Computed values

r²SCAN predicts that the (2 0 1̄) surface of Ga₂AlTe₃ (C2/m) has a specific surface energy of 0.03 J/m². HSE predicts that Mg₃ZnS₄ (P4̄3m) has a net spin moment of 0.00 μB per atom. HSE gives MgZn₃O₄ (Pmn2₁) an atomic volume of 11.9 Å3/atom. r2SCAN+rVV10 predicts that the (2 0 1) surface of melilite-type Sr₂ZnGe₂OS₆ has an ionization potential (IP) of 5.68 eV. r²SCAN gives TaRuSb (F4̄3m) an enthalpy of formation of -0.46 eV/atom. Boltzmann equation in r2SCAN+U, with Sr's mass set to 54.9 predicts that SrCa₃O₄ (C2/m) (temperature: 300, grain: 20, mass of: Sr, mass: 54.9) has an average lattice thermal conductivity at 300 K (BTE, r2SCAN+U) with the atomic mass of one element changed of 10.23 W m⁻¹ K⁻¹, a κL along the highest-κL direction with one element's mass modified (BTE, r²SCAN+U, 300 K) of 11.75 W m⁻¹ K⁻¹, a r2SCAN+U BTE phonon thermal conductivity κph in the direction of poorest heat conduction at 300 K, with one element's atomic mass changed of 8.87 W m⁻¹ K⁻¹, a lattice thermal conductivity anisotropy ratio κ_max/κ_min at 300 K (BTE, r2SCAN+U, one element's mass changed) of 1.32, a r2SCAN+U BTE mean phonon thermal conductivity κph at 300 K with no isotope disorder and the mass of one element substituted of 10.36 W m⁻¹ K⁻¹ and an average frequency-normalised phonon broadening at 300 K from Boltzmann transport in r2SCAN+U with a modified mass for one element of 1.98 %. r²SCAN predicts that Ba₈In₈O₁₉ (Cm) has a calculated band gap of 1.86 eV. r²SCAN gives half-Heusler LuNiSb (F4̄3m) a net spin moment of 0.00 μB per atom. r2SCAN+rVV10 predicts that CaGaGeH (P3m1) has a bulk modulus of 59 GPa. r2SCAN with independent particles and HSEsol's gap, where absorption reaches 1 per μm predicts that Ca₂PdH₄ (I4/mmm) (gap: own, wavelength: 589, thickness: 500) (remark: by direct transitions alone, 0.60 eV above the indirect gap) has a photon energy at which the absorption coefficient reaches 1 μm⁻¹ of 1.21 eV. Meep, on r2SCAN predicts that YScAl (Cmcm) has a photomask dense-line image contrast of 94.5 % and a mask's best-focus shift between two pitches of 10.0 nm. r²SCAN predicts that the (0001) surface of Ru₃Rh (P6₃/mmc) has a work function Φ of 5.05 eV. HSE predicts that BaCu₂O₃ (Cmmm) (temperature: 300) (remark: without scattering by spins) has a lattice thermal conductivity along the most conductive direction at 300 K from the Boltzmann transport equation with HSE06 of 7.79 W m⁻¹ K⁻¹, a directionally averaged lattice thermal conductivity κL of the isotopically pure crystal at 300 K from the HSE06 phonon BTE of 6.04 W m⁻¹ K⁻¹, a 300 K lattice thermal conductivity (LTC) along a from the Peierls–Boltzmann equation using HSE06 of 7.79 W m⁻¹ K⁻¹, a lattice contribution to the thermal conductivity along b at 300 K (Boltzmann transport, HSE06 hybrid functional) of 6.96 W m⁻¹ K⁻¹ and a lattice part of the thermal conductivity parallel to c at 300 K (Boltzmann transport theory, HSE06 hybrid DFT) of 3.27 W m⁻¹ K⁻¹. r²SCAN predicts that sodalite-type Sr₄Al₆O₁₂Te has a net spin moment of 0.00 μB per atom. HSE predicts that MgHg₂CdTe₄ (I4̄2m) (temperature: 300) has a lattice thermal conductivity along the most conductive direction at 300 K from the Boltzmann transport equation with HSE06 of 1.36 W m⁻¹ K⁻¹, a directionally averaged lattice thermal conductivity κL of the isotopically pure crystal at 300 K from the HSE06 phonon BTE of 1.26 W m⁻¹ K⁻¹, a four-phonon scattering rate normalized to the total rate for heat-carrying phonons at 300 K (BTE at the HSE06 level) of 28.7 %, a phonon MFP at 50% of cumulative κL at 300 K from the HSE06 Boltzmann transport equation of 55.3 nm, a 300 K lattice thermal conductivity (LTC) along a from the Peierls–Boltzmann equation using HSE06 of 1.36 W m⁻¹ K⁻¹ and a lattice contribution to the thermal conductivity along b at 300 K (Boltzmann transport, HSE06 hybrid functional) of 1.36 W m⁻¹ K⁻¹. r²SCAN gives MnCo₅Ga₂ (P4/mmm) an atomic volume of 11.6 Å3/atom. Boltzmann equation in the hybrid HSE06 predicts that β-germanium(IV) nitride (P6₃/m) has a relative weight of the Wigner coherence term in κ_lat at 300 K (BTE with the HSE06 hybrid functional) of 0.29 %, a ratio of maximum to minimum directional lattice thermal conductivity at 300 K from the Boltzmann transport equation with HSE06 of 2.61, a phonon thermal conductivity κph in the direction where it is lowest, from the Boltzmann equation with HSE06 at 300 K of 43.00 W m⁻¹ K⁻¹, a phonon ⟨Γ/ω⟩ at 300 K (HSE06, BTE) of 0.21 % and an orientation-averaged phonon thermal conductivity at 300 K calculated with the HSE06 hybrid functional of 66.0 W m⁻¹ K⁻¹. r2SCAN+rVV10 gives the (0 0 1) surface of Sr₂Ca₃Bi₄ (P2₁/c) (remark: perhaps lowered by a distortion) a specific surface energy of 0.71 J/m². r²SCAN gives BaMn₆O₁₂ (C2/m) an enthalpy of formation of -2.24 eV/atom. phonons at Γ and the response to a field (r2SCAN+rVV10) predicts that Mo₂SeS₃ (P3m1) has a zero-frequency dielectric constant ε(0) given to AMSET of 12.3 and an effective POP energy of 39 meV. r2SCAN+rVV10 predicts that Hf2Ti2C3 (C2/m) has a principal plasma energy ratio ħω_p,mid/ħω_p,max of 0.78, an α_sol (flat surface) of 53 %, a visible light transmission (VLT) at 10 nm film thickness of 31 %, a plasmonic FOM (−Re ε/Im ε) at 633 nm of 0.00, a spectral reflectance at 633 nm of 43 % and a polarization contrast in reflectance at 633 nm of 6 points. r2SCAN with the gap of HSE06, with independent particles gives CaSnF₄ (P4/mmm) a n_max at 450 nm of 1.79. HSE06, on the structure from r2SCAN gives breyite (CaSiO3) (P-1) a HSE06 electronic dielectric constant of 2.72. HSE06+D3 predicts that Sc₂CBr₂ (R3̄m) has a net spin moment of 0.00 μB per atom.